Calculated properties

Task: estimate the B2GP-PLYP-D3(BJ)//ωB97X-D3(BJ) result for gaseous tBuBr (name: tert-butyl bromide) (remark: not checked against measurements; spin-contaminated).
Answer: vertical electron detachment energy of the weakly bound anionic fragment complex 3.11 eV

Q: What does PBE0-D3(BJ)//ωB97X-D3(BJ) give for the gas-phase reaction e + InCl(OH)2 → In(OH)2 + Cl⁺ + 2e (remark: not checked against measurements)?
A: The 0 K thermochemical threshold energy is 16.67 eV.

Task: estimate the r²SCAN+SOC result for D022 TaAl3 (r2SCAN-optimized geometry).
Answer: Sharvin conductance per unit area through the (001) plane 0.0915 ×10¹⁵ S/m², Sharvin conductance per unit area through the (100) plane 0.0960 ×10¹⁵ S/m², Sharvin conductance per unit area through the (110) plane 0.0928 ×10¹⁵ S/m², Sharvin conductance per unit area through the (101) plane 0.0991 ×10¹⁵ S/m² and Sharvin conductance per unit area through the (111) plane 0.0954 ×10¹⁵ S/m²

Q: What does CCSD(T)//ωB97X-D3(BJ) give for gaseous NiBr (name: nickel monobromide) (remark: not checked against measurements; a ground state's spin is unsure)?
A: The adiabatic IP is 9.07 eV and the AEA is 1.34 eV.